Calculated properties

NbRh₂ intermetallic (Fd3̄m) | MACE-MPA-0 (machine-learned potential) | VRH shear modulus G: 88.13 GPa | E_VRH: 231.8 GPa | elastic stiffness coefficient c11: 290.3 GPa | elastic stiffness coefficient c12: 168.0 GPa | elastic stiffness coefficient c44: 112.6 GPa | Poisson's ratio νH in the Hill approximation: 0.315